{"compound": "YAl3N4", "space_group": "Cm", "system": "Sr substitutional on Al, an ordered alloy, on the 2a site with 4 N neighbours at a mean 1.96 Å", "method": "HSE06", "nearest-neighbour Sr–N distance, charge state +1 [angstrom]": 2.36, "displacement of Sr from the lattice site in charge state +1 [angstrom]": 0.35, "nearest-neighbour Sr–N distance, charge state 0 [angstrom]": 2.38, "displacement of Sr from the lattice site in charge state 0 [angstrom]": 0.13, "nearest-neighbour Sr–N distance, charge state -1 [angstrom]": 2.38, "displacement of Sr from the lattice site in charge state -1 [angstrom]": 0.05}